First-principles data

Compound & Space group & Case & Theory & Remark & E$_{surf}$ [J m-2] & experiment \\
\hline
(010)-oriented orthorhombic Hg$_2$ZnTe$_3$ surface & Imm2 & 13.8 Å film & PET-OMat-S (machine-learned potential) & - & 0.10 & - \\
(11$\bar{2}$0)-oriented hexagonal ZrSiC$_2$ surface & P6$_3$mc & 5.0 Å film & DFT-PBE & - & 1.44 & - \\
(110)-oriented tetragonal TiCrN$_2$ surface & P4/mmm & 8.3 Å film & DFT-PBE & doubtful: it includes the strain energy of another functional's geometry & 1.17 & - \\
SeS & P4/mmm & (001) surface, 13.7 Å film & vdW-DF2 & doubtful: it includes the strain energy of another functional's geometry & 0.28 & - \\
monteponite (CdO) & - & (110) face, 8.5 Å film & DFT (LDA) & - & 1.80 & CdO (Fm-3m): mean surface energy 0.5 J/m² (rough surface enthalpy from heat of dissolution of powder, heat of solution calorimetry) \\
(110)-oriented gamma''-FeN surface & - & 10.3 Å film & DFT-PBEsol & doubtful & 1.71 & - \\
(11$\bar{2}$0)-oriented trigonal NbVN$_2$ surface & P3m1 & 9.2 Å film & MACE-MPA-0 (machine-learned potential) & - & 1.16 & - \\
(100)-oriented monoclinic ordered Sc$_{0.6}$Al$_{0.4}$N surface & C2/m & 13.3 Å film & DFT-PBE & doubtful: it includes the strain energy of another functional's geometry & 3.27 & - \\
(010)-oriented monoclinic AlBN$_2$ surface & Cm & 4.1 Å film & DFT-PBEsol & - & 2.07 & - \\
(001)-oriented B1 PbTe surface & - & 16.1 Å film & DFT (r2SCAN) & - & 0.22 & - \\
(100)-oriented monoclinic AlBP$_2$ surface & C2/m & 17.6 Å film & PET-MAD-S 1.6 (machine-learned potential) & - & 0.70 & - \\
(010)-oriented monoclinic InTe surface & C2/m & 6.7 Å film & PBE+D3(BJ) & doubtful: it includes the strain energy of another functional's geometry & 0.58 & - \\
(0001)-oriented D019 Ti$_3$In surface & P6$_3$/mmc & 4.7 Å film & DFT-PBEsol & - & 1.80 & - \\
(10$\bar{1}$0)-oriented trigonal HfZr$_2$N$_3$ surface & P$\bar{3}$m1 & 11.1 Å film & rev-vdW-DF2 & doubtful: it includes the strain energy of another functional's geometry & 2.87 & - \\
(110)-oriented zinc-blende InSb surface & - & 9.4 Å film & PET-OMAD-S (machine-learned potential) & - & 0.42 & - \\
Li4GeSiS6 & Cm & (010) surface, 5.9 Å film & DFT-PBE & - & 0.23 & - \\